Computed values

trigonal PtCo2Si6 (#164) by MACE-MPA-0 (machine-learned potential) → incompressibility 173 GPa
tetragonal ScAsO4 (#82) by DFT (PBEsol) → incompressibility 10 GPa
orthorhombic Mo4WTaP6 (#25) by PET-MAD-S 1.6 (machine-learned potential) → incompressibility 197 GPa
orthorhombic Ta3ZrSi2 (#26) by PET-MAD-S 1.6 (machine-learned potential) → incompressibility 162 GPa